| Crystal | System | Method | Remark | ZPE correction to the sublimation energy [kJ/mol] |
|---|---|---|---|---|
| solid C3H9B3Cl9N3Si3 (SMILES Cl[Si](Cl)(Cl)CB1NB(C[Si](Cl)(Cl)Cl)NB(C[Si](Cl)(Cl)Cl)N1) | molecular crystal, space group R3c, 2 formula units per primitive cell | rev-vdW-DF2 | this method missed its lab check on differences between like compounds | -2.4 |
| solid Sn(C7H5O2)2(Me)2 (C7H5O2 has SMILES O=c1cccccc1[O-]) | molecular crystal, space group P21/c, 4 formula units per primitive cell | rev-vdW-DF2 | this method missed its lab check on differences between like compounds | -4.7 |